Computed values

Q: What does r²SCAN+rVV10 give for RaAg2GeS4 in I-42m?
A: The formation energy from the elements is -0.91 eV per atom.

Q: What does DFT-r2SCAN give for RbScO2 in R-3m?
A: The calculated direct gap Eg^dir is 4.21 eV.